{"formula": "Y3Ga5O4", "sg": "C2", "xc": "TM", "remark": "doubtful: it includes the strain energy of another functional's geometry", "formation energy from the elements [eV per atom]": -1.62}
{"formula": "orthorhombic barium indate", "xc": "vdW-DF2", "remark": "doubtful: it includes the strain energy of another functional's geometry", "formation energy from the elements [eV per atom]": -2.28}
{"formula": "In2SnBr2I2", "sg": "C2/m", "xc": "r2SCAN", "formation energy from the elements [eV per atom]": -0.76}
{"formula": "Au2Cu2SnSb", "sg": "R3m", "xc": "r2SCAN", "formation energy from the elements [eV per atom]": 0.09}
{"formula": "CdSnSiO5", "sg": "C2/c", "xc": "HSE06", "formation energy from the elements [eV per atom]": -2.02}
{"formula": "Zn3WN4", "sg": "I-42m", "xc": "LDA", "remark": "doubtful: it includes the strain energy of another functional's geometry", "formation energy from the elements [eV per atom]": -0.53}
{"formula": "Sr2AgP", "sg": "R-3m", "xc": "PBEsol+D3(BJ)", "formation energy from the elements [eV per atom]": -0.58}
{"formula": "ZrSn3S7Se", "sg": "P3m1", "xc": "LDA", "formation energy from the elements [eV per atom]": -0.79}
{"formula": "MoSi", "sg": "Pm-3m", "xc": "PBEsol", "formation energy from the elements [eV per atom]": -0.18}
{"formula": "ZrTaPd10", "sg": "C2/m", "xc": "PBEsol", "formation energy from the elements [eV per atom]": -0.52}
{"formula": "CaSr2Br6", "sg": "R-3m", "xc": "LDA", "formation energy from the elements [eV per atom]": -2.54}
{"formula": "ScPtNiSn", "sg": "F-43m", "xc": "HSE06", "formation energy from the elements [eV per atom]": -0.86}
{"formula": "ordered In0.75Ga0.25P0.5Sb0.5", "sg": "R3m", "xc": "SevenNet-0 (machine-learned potential)", "formation energy from the elements [eV per atom]": -0.15}
{"formula": "LiRhO2", "sg": "R3m", "xc": "RPA@r2SCAN", "formation energy from the elements [eV per atom]": -1.34}
{"formula": "Cu2CdGeTe4", "sg": "I-42m", "xc": "LDA", "formation energy from the elements [eV per atom]": -0.01}
{"formula": "KRbPdH2", "sg": "Cmcm", "xc": "r2SCAN", "formation energy from the elements [eV per atom]": -0.30}